Compound & Space group & System & Functional & Result \\
\hline
monoclinic CCl$_{3}$F$_{3}$Ge & C2/m & - & B3PW91 & calculated energy gap 6.59 eV \\
trigonal TiSnPtSe$_{6}$ & P3m1 & - & r2SCAN+rVV10 & R(589 nm) 44.34 %; index of refraction at 589 nm 3.737; 589 nm extinction coefficient 2.101; index of refraction at 193 nm 2.299; 193 nm extinction coefficient 2.063 \\
tetragonal Co$_{2}$Ir$_{4}$GaAl & P4/mmm & - & PBEsol & polycrystalline longitudinal sound velocity 4.880 km s⁻¹; transverse wave speed c$_{T}$ in a polycrystalline solid 2.290 km s⁻¹; Debye temperature from elastic constants 325.7 K \\
TaNbCo2Si4 & P-4m2 & - & SevenNet-0 (machine-learned potential) & formation enthalpy -0.35 eV atom⁻¹ \\
monoclinic Re$_{2}$GaC & C2/m & - & RPA@r2SCAN & energy relative to the P63/mmc phase -10.44 meV atom⁻¹ \\
La3TeO3 & R-3 & - & PBEsol & density of states N(E) averaged over approximately E$_{F}$ ± 0.4 eV 0.432 states/eV per atom \\
HfZr2S2Te4 & Cm & +1.2% biaxial strain in the (001) plane & r2SCAN+D3(BJ) & ΔE vs. the undeformed cell 2.327 meV atom⁻¹; avg. in-plane stress (+ = tension) 1.222 GPa \\
monoclinic Si$_{5}$S$_{6}$ & C2/m & +0.8% uniaxial strain along [100] & r2SCAN & unit-cell edge length a 6.282 Å; b lattice parameter 10.71 Å; c 6.273 Å; ρ 2.750 g/cm^3; mean NN distance 2.341 Å; shortest Si–neighbor distance in the first coordination shell 2.329 Å \\
tetragonal Cd$_{2}$PbSiAs$_{4}$ & I-42m & - & r2SCAN & formation enthalpy -0.11 eV atom⁻¹ \\
CsCl-type LaIn & Pm-3m & - & r2SCAN+rVV10 & formation enthalpy -0.65 eV atom⁻¹ \\
tetragonal Y$_{2}$PdAu$_{3}$Ga$_{4}$ & P-4m2 & - & PET-OMat-S (machine-learned potential) & formation enthalpy -0.66 eV atom⁻¹ \\
tetragonal RuNi$_{2}$Pt$_{2}$Pd & I4mm & - & PBEsol & ρ 15.00 g/cm^3; mean NN distance 2.591 Å; unit-cell edge length a 3.762 Å; c 22.37 Å \\
triclinic KHTeO$_{3}$ & P-1 & - & TM & orientationally averaged effective hole mass (harmonic average) 2.998 mₑ \\
Ga4CO4 & Cmc21 & on the lattice of Al4CO4 & PBEsol & calculated energy gap 3.05 eV \\
rhombohedral Ag$_{6}$Co & R-3 & - & EAM (force field) & cell volume per atom 16.3 A^3/atom \\
triclinic CrOBrCl$_{3}$ & P1 & on the lattice of MoOBrCl3 & rev-vdW-DF2 & net magnetic moment μ 0.05 μB/atom \\
V2CoIrSi2 & P-4m2 & on the lattice of Nb2CoIrSi2 & PBEsol & calculated min. direct gap 0.387 eV \\
tetragonal Ta$_{5}$WTi$_{4}$ & P4/mmm & at 3 GPa & HSE06 & density of states N(E) averaged over approximately E$_{F}$ ± 0.2 eV 1.397 states/eV per atom \\
tetragonal Hf$_{2}$Co & I4/mcm & - & r2SCAN & ρ 13.02 g/cm^3; mean NN distance 2.670 Å; unit-cell edge length a 6.206 Å; c 5.508 Å; mean bond length between the Hf site and its 15 nearest neighbours 3.125 Å \\
tetragonal SrMnInP & P4/nmm & - & r2SCAN & formation enthalpy -0.66 eV atom⁻¹ \\
trigonal VRu$_{2}$HfN$_{4}$ & P3m1 & - & PET-OMat-S (machine-learned potential) & formation enthalpy -0.29 eV atom⁻¹ \\
tetragonal MgCoNi$_{2}$B & P4/mmm & - & PET-OMat-S (machine-learned potential) & lowest Γ-point phonon frequency excluding acoustic modes (imaginary reported as negative) 100.2 cm^-1 \\
tetragonal Ti$_{3}$Ru$_{2}$Cu & P4/mmm & +2.4% uniaxial strain along [001] & PET-MAD-S 1.6 (machine-learned potential) & cell volume per atom 14.7 A^3/atom \\
cubic TiPtPb & F-43m & - & AM05 & shear modulus (VRH average) 47.00 GPa; modulus of elasticity (Hill average) 126.6 GPa; c$_{11}$ 192.1 GPa; c$_{12}$ 111.3 GPa; c$_{44}$ 52.00 GPa \\